Computed values

Calculations on an O atom (neighbours Ga at 1.82 Å (which has 4 O), Ga at 1.89 Å (4 O), Ga at 1.91 Å (4 O); 2.5 Å from the defect) at an O vacancy (charge +2; the missing O was bonded to 2 Ga and 2 Zn; nearest metals Zn at 2.1 Å, Ga at 2.2 Å, Ga at 2.5 Å, Zn at 2.6 Å and Zn at 3.1 Å) in Ga-Zn-O in the amorphous phase (Ga:Zn at. ratio 1:2) (broadened by 1 eV, energy scale aligned to the experimental peak of ZnO) with r2SCAN with half a core hole (remark: not checked against measurements; a learned potential made the glass; includes a lasting rearrangement of the glass) yield an O K-edge absorption cross section at the 1st of 2 peaks of 1.19 Mb and a peak absorption cross section at the oxygen K edge (2nd peak out of 2) of 0.71 Mb.

With r2SCAN with a full core hole, we obtain for an O atom (neighbours Ga at 1.99 Å (which has 5 O), In at 2.09 Å (4 O), In at 2.15 Å (5 O), In at 2.65 Å (6 O)) in In-Ga-O in the amorphous phase (In:Ga at. ratio 2:1) (defect-free, quenched sample 4, rearranged to a lower-energy structure, broadened by 1 eV, energy axis aligned to the experimental ZnO peak) (remark: not checked against measurements; a learned potential made the glass) an O K-edge absorption cross section at the 1st of 2 peaks of 0.70 Mb and a peak absorption cross section at the oxygen K edge (2nd peak out of 2) of 0.82 Mb.

With r2SCAN with a full core hole, we obtain for an O atom (neighbours Ga at 1.86 Å (which has 5 O), Zn at 1.93 Å (4 O), Zn at 1.95 Å (5 O); 3.22 Å from the defect) at an O vacancy (charge +2; the missing O was bonded to 1 Ga and 3 Zn; nearest metals Ga at 2.5 Å, Zn at 2.6 Å, Zn at 2.7 Å, Zn at 2.8 Å and Ga at 3.6 Å) in Ga-Zn-O in the amorphous phase (Ga:Zn at. ratio 1:1) (broadened by 1 eV, energy scale aligned to the experimental peak of ZnO) (remark: not checked against measurements; a learned potential made the glass; includes a lasting rearrangement of the glass) an O K-edge absorption cross section at the 1st of 3 peaks of 1.17 Mb, a peak absorption cross section at the oxygen K edge (2nd peak out of 3) of 0.93 Mb and a σ_abs at the 3rd of 3 O K-edge peaks of 0.46 Mb.

With r2SCAN with a full core hole, we obtain for an O atom (neighbours Zn at 2.02 Å (which has 4 O), In at 2.14 Å (6 O), In at 2.18 Å (6 O)) in In-Zn-O in the amorphous phase (In:Zn at. ratio 1:2) (sample 5, generated by quenching, no defect introduced, smeared by 1 eV, energy axis anchored to the peak position measured for ZnO) (remark: not checked against measurements; a learned potential made the glass) an O K-edge absorption cross section at the 1st of 4 peaks of 1.00 Mb, a peak absorption cross section at the oxygen K edge (2nd peak out of 4) of 0.59 Mb, a σ_abs at the 3rd of 4 O K-edge peaks of 0.56 Mb and a σ_peak (O K-edge, peak 4 of 4) of 0.41 Mb.

Calculations on an O atom (neighbours Ga at 1.82 Å (which has 4 O), Ga at 1.91 Å (4 O), Ga at 2.06 Å (6 O); 2.67 Å from the defect) at an O vacancy (charge 0; the missing O was bonded to 3 Ga; nearest metals Ga at 1.6 Å, Ga at 1.6 Å, Ga at 2.3 Å, Ga at 3.3 Å and Ga at 3.7 Å) in Ga-Zn-O in the amorphous phase (Ga:Zn at. ratio 5:1) (broadened by 1 eV, energy scale aligned to the experimental peak of ZnO) with LAK with a full core hole on r2SCAN geometries (remark: not checked against measurements; a learned potential made the glass) yield an O K-edge absorption cross section at the 1st of 2 peaks of 1.41 Mb and a peak absorption cross section at the oxygen K edge (2nd peak out of 2) of 0.56 Mb.

With LAK with a full core hole on r2SCAN geometries, we obtain for the mean spectrum of 8 random O atoms in amorphous InGaZnO4 with a low mass density of 4.75 g cm⁻³ (sample 6, generated by quenching, no defect introduced, smeared by 1 eV, energy axis anchored to the peak position measured for ZnO) (remark: not checked against measurements; a learned potential made the glass) an O K-edge absorption cross section at the 1st of 2 peaks of 0.84 Mb and a peak absorption cross section at the oxygen K edge (2nd peak out of 2) of 0.67 Mb.

Calculations on an O atom (neighbours Ga at 1.85 Å (which has 4 O), Zn at 1.90 Å (4 O), In at 2.17 Å (6 O)) in amorphous In-Ga-Zn-O (In:Ga:Zn = 3:2:1) (sample 4, generated by quenching, no defect introduced, smeared by 1 eV, energy axis anchored to the peak position measured for ZnO) with r2SCAN with half a core hole (remark: not checked against measurements; a learned potential made the glass) yield an O K-edge absorption cross section at the 1st of 3 peaks of 0.97 Mb, a peak absorption cross section at the oxygen K edge (2nd peak out of 3) of 1.01 Mb and a σ_abs at the 3rd of 3 O K-edge peaks of 0.56 Mb.

Calculations on an O atom (of a hydroxyl; neighbours Zn at 1.91 Å (which has 4 O), Zn at 2.01 Å (4 O), Zn at 2.09 Å (5 O); H at 0.993 Å; 0.99 Å from the defect) at interstitial H (charge +1; as a hydroxyl; nearest metals Ga at 2.3 Å, Zn at 2.4 Å, Zn at 2.4 Å, Ga at 2.7 Å and Zn at 2.7 Å) in amorphous In-Ga-Zn oxide (In:Ga:Zn = 1:3:2) (1 eV broadening, energy scale calibrated to ZnO's measured peak) with LAK with a full core hole on r2SCAN geometries (remark: not checked against measurements; a learned potential made the glass) yield an O K-edge absorption cross section at the 1st of 2 peaks of 1.26 Mb and a peak absorption cross section at the oxygen K edge (2nd peak out of 2) of 0.34 Mb.

With r2SCAN with a full core hole, we obtain for an O atom (neighbours Ga at 1.81 Å (which has 4 O), Zn at 1.92 Å (5 O), Zn at 1.94 Å (4 O)) in amorphous In-Ga-Zn-O (In:Ga:Zn = 1:3:6) (sample 6, generated by quenching, no defect introduced, smeared by 1 eV, energy axis anchored to the peak position measured for ZnO) (remark: not checked against measurements; a learned potential made the glass) an O K-edge absorption cross section at the 1st of 3 peaks of 1.09 Mb, a peak absorption cross section at the oxygen K edge (2nd peak out of 3) of 1.08 Mb and a σ_abs at the 3rd of 3 O K-edge peaks of 0.46 Mb.

Calculations on an O atom (neighbours Zn at 2.05 Å (which has 4 O), In at 2.15 Å (5 O), In at 2.16 Å (6 O), In at 2.41 Å (6 O); 2.56 Å from the defect) at an O vacancy (charge +2; the missing O was bonded to 3 In and 2 Zn; nearest metals In at 2.3 Å, Zn at 2.5 Å, In at 2.5 Å, Zn at 2.5 Å and In at 2.6 Å) in amorphous In-Ga-Zn-O (In:Ga:Zn = 4:1:1) (broadened by 1 eV, energy scale aligned to the experimental peak of ZnO) with r2SCAN with a full core hole (remark: not checked against measurements; a learned potential made the glass; includes a lasting rearrangement of the glass) yield an O K-edge absorption cross section at the 1st of 2 peaks of 1.35 Mb and a peak absorption cross section at the oxygen K edge (2nd peak out of 2) of 0.79 Mb.

With LAK with a full core hole on r2SCAN geometries, we obtain for an O atom (neighbours Ga at 1.90 Å (which has 4 O), Ga at 1.91 Å (4 O), Ga at 1.93 Å (4 O); 2.78 Å from the defect) at an O vacancy (charge 0; the missing O was bonded to 2 Ga and 1 Zn; nearest metals Ga at 1.7 Å, Zn at 1.7 Å, Ga at 2.4 Å, Ga at 3.2 Å and Ga at 3.5 Å) in amorphous Ga-Zn oxide (Ga:Zn = 2:1) (1 eV broadening, energy scale calibrated to ZnO's measured peak) (remark: not checked against measurements; a learned potential made the glass) a X-ray absorption cross section at the single peak of the oxygen K edge of 1.36 Mb.

Calculations on the mean spectrum of 8 random O atoms in amorphous In-Ga-Zn-O (In:Ga:Zn = 5:1:6) (sample 6, generated by quenching, no defect introduced, smeared by 1 eV, energy axis anchored to the peak position measured for ZnO) with LAK with a full core hole on r2SCAN geometries (remark: not checked against measurements; a learned potential made the glass) yield a X-ray absorption cross section at the single peak of the oxygen K edge of 0.90 Mb.

Calculations on an O atom (neighbours Ga at 2.04 Å (which has 5 O), In at 2.21 Å (6 O), In at 2.27 Å (6 O), In at 2.29 Å (6 O)) in amorphous In-Ga-Zn-O (In:Ga:Zn = 2:1:2) (sample 7, generated by quenching, no defect introduced, smeared by 1 eV, energy axis anchored to the peak position measured for ZnO) with LAK with a full core hole on r2SCAN geometries (remark: not checked against measurements; a learned potential made the glass) yield an O K-edge absorption cross section at the 1st of 2 peaks of 0.96 Mb and a peak absorption cross section at the oxygen K edge (2nd peak out of 2) of 0.75 Mb.

Calculations on the mean spectrum of 48 random O atoms in amorphous In-Ga-Zn oxide (In:Ga:Zn = 4:2:3) (defect-free, 1 eV broadening, energy scale calibrated to ZnO's measured peak) with r2SCAN with half a core hole (remark: not checked against measurements; a learned potential made the glass) yield an O K-edge absorption cross section at the 1st of 2 peaks of 0.90 Mb and a peak absorption cross section at the oxygen K edge (2nd peak out of 2) of 0.88 Mb.

Calculations on an O atom (neighbours Ga at 1.83 Å (which has 5 O), Ga at 1.96 Å (5 O), In at 2.13 Å (6 O)) in amorphous In-Ga oxide (In:Ga = 1:5) (defect-free, quenched sample 7, 1 eV broadening, energy scale calibrated to ZnO's measured peak) with LAK with a full core hole on r2SCAN geometries (remark: not checked against measurements; a learned potential made the glass) yield an O K-edge absorption cross section at the 1st of 2 peaks of 1.17 Mb and a peak absorption cross section at the oxygen K edge (2nd peak out of 2) of 0.68 Mb.

Calculations on an O atom (of a hydroxyl; neighbours Zn at 1.96 Å (which has 4 O), In at 2.21 Å (6 O), In at 2.39 Å (6 O); H at 1.009 Å; 1.01 Å from the defect) at interstitial H (charge +1; as a hydroxyl; nearest metals Zn at 2.4 Å, In at 2.6 Å, In at 2.7 Å, In at 2.8 Å and Zn at 2.8 Å) in In-Zn-O in the amorphous phase (In:Zn at. ratio 5:1) (broadened by 1 eV, energy scale aligned to the experimental peak of ZnO) with LAK with a full core hole on r2SCAN geometries (remark: not checked against measurements; a learned potential made the glass) yield a X-ray absorption cross section at the single peak of the oxygen K edge of 1.39 Mb.

With r2SCAN with a full core hole, we obtain for an O atom (neighbours Ga at 1.82 Å (which has 4 O), Ga at 1.85 Å (5 O), Zn at 1.94 Å (4 O)) in amorphous In-Ga-Zn-O (In:Ga:Zn = 2:3:1) (sample 3, generated by quenching, no defect introduced, smeared by 1 eV, energy axis anchored to the peak position measured for ZnO) (remark: not checked against measurements; a learned potential made the glass) an O K-edge absorption cross section at the 1st of 2 peaks of 1.23 Mb and a peak absorption cross section at the oxygen K edge (2nd peak out of 2) of 0.43 Mb.

With r2SCAN with half a core hole, we obtain for an O atom (neighbours Ga at 1.85 Å (which has 4 O), In at 2.15 Å (6 O), In at 2.20 Å (5 O)) in amorphous In-Ga-Zn-O (In:Ga:Zn = 5:1:3) (sample 5, generated by quenching, no defect introduced, smeared by 1 eV, energy axis anchored to the peak position measured for ZnO) (remark: not checked against measurements; a learned potential made the glass) an O K-edge absorption cross section at the 1st of 2 peaks of 0.83 Mb and a peak absorption cross section at the oxygen K edge (2nd peak out of 2) of 1.10 Mb.

Calculations on an O atom (neighbours Ga at 1.89 Å (which has 4 O), In at 2.11 Å (5 O), Ga at 2.16 Å (5 O), In at 2.21 Å (6 O)) in amorphous In-Ga-Zn oxide (In:Ga:Zn = 1:4:1) (defect-free, quenched sample 2, 1 eV broadening, energy scale calibrated to ZnO's measured peak) with r2SCAN with a full core hole (remark: not checked against measurements; a learned potential made the glass) yield an O K-edge absorption cross section at the 1st of 4 peaks of 1.03 Mb, a peak absorption cross section at the oxygen K edge (2nd peak out of 4) of 1.08 Mb, a σ_abs at the 3rd of 4 O K-edge peaks of 0.68 Mb and a σ_peak (O K-edge, peak 4 of 4) of 0.39 Mb.

Calculations on an O atom (neighbours In at 2.00 Å (which has 4 O), In at 2.13 Å (6 O), In at 2.14 Å (6 O); 2.74 Å from the defect) at an O vacancy (charge +2; the missing O was bonded to 4 In; nearest metals In at 2.3 Å, In at 2.5 Å, In at 2.5 Å, In at 2.7 Å and In at 3.7 Å) in amorphous In2O3 (a-In2O3) (broadened by 1 eV, energy scale aligned to the experimental peak of ZnO) with LAK with a full core hole on r2SCAN geometries (remark: not checked against measurements; a learned potential made the glass) yield an O K-edge absorption cross section at the 1st of 5 peaks of 0.93 Mb, a peak absorption cross section at the oxygen K edge (2nd peak out of 5) of 0.50 Mb, a σ_abs at the 3rd of 5 O K-edge peaks of 0.53 Mb, a σ_peak (O K-edge, peak 4 of 5) of 0.49 Mb and a σ_peak (O K-edge, peak 5 of 5) of 0.43 Mb.

Calculations on an O atom (of a hydroxyl; neighbours In at 2.16 Å (which has 5 O), In at 2.24 Å (6 O), In at 2.30 Å (6 O); H at 1.020 Å; 1.02 Å from the defect) at interstitial H (charge +1; as a hydroxyl; nearest metals In at 2.3 Å, In at 2.6 Å, In at 2.7 Å, In at 2.7 Å and Ga at 3.0 Å) in amorphous In-Ga-Zn-O (In:Ga:Zn = 2:2:1) (broadened by 1 eV, energy scale aligned to the experimental peak of ZnO) with r2SCAN with a full core hole (remark: not checked against measurements; a learned potential made the glass; includes a lasting rearrangement of the glass) yield an O K-edge absorption cross section at the 1st of 3 peaks of 1.03 Mb, a peak absorption cross section at the oxygen K edge (2nd peak out of 3) of 1.26 Mb and a σ_abs at the 3rd of 3 O K-edge peaks of 0.41 Mb.

With LAK with a full core hole on r2SCAN geometries, we obtain for an O atom (of a hydroxyl; neighbours In at 2.22 Å (which has 5 O), In at 2.23 Å (5 O), In at 2.23 Å (6 O); H at 1.019 Å; 1.02 Å from the defect) at interstitial H (charge +1; as a hydroxyl; nearest metals Ga at 2.4 Å, In at 2.6 Å, In at 2.6 Å, In at 2.7 Å and In at 2.9 Å) in In-Ga-O in the amorphous phase (In:Ga at. ratio 1:1) (broadened by 1 eV, energy scale aligned to the experimental peak of ZnO) (remark: not checked against measurements; a learned potential made the glass) an O K-edge absorption cross section at the 1st of 4 peaks of 0.86 Mb, a peak absorption cross section at the oxygen K edge (2nd peak out of 4) of 1.13 Mb, a σ_abs at the 3rd of 4 O K-edge peaks of 1.16 Mb and a σ_peak (O K-edge, peak 4 of 4) of 0.42 Mb.

With r2SCAN with half a core hole, we obtain for the mean spectrum of 8 random O atoms in In-Zn-O in the amorphous phase (In:Zn at. ratio 1:3) (sample 6, generated by quenching, no defect introduced, smeared by 1 eV, energy axis anchored to the peak position measured for ZnO) (remark: not checked against measurements; a learned potential made the glass) an O K-edge absorption cross section at the 1st of 2 peaks of 0.97 Mb and a peak absorption cross section at the oxygen K edge (2nd peak out of 2) of 1.04 Mb.

Calculations on an O atom (neighbours Zn at 1.83 Å (which has 3 O), Ga at 1.86 Å (4 O), Ga at 1.91 Å (4 O); 3.4 Å from the defect) at an O vacancy (charge +2; the missing O was bonded to 2 In and 2 Zn; nearest metals Zn at 1.8 Å, In at 2.3 Å, In at 2.3 Å, Zn at 2.8 Å and Ga at 3.3 Å) in amorphous In-Ga-Zn oxide (In:Ga:Zn = 1:1:2) (1 eV broadening, energy scale calibrated to ZnO's measured peak) with r2SCAN with half a core hole (remark: not checked against measurements; a learned potential made the glass) yield an O K-edge absorption cross section at the 1st of 2 peaks of 1.17 Mb and a peak absorption cross section at the oxygen K edge (2nd peak out of 2) of 1.42 Mb.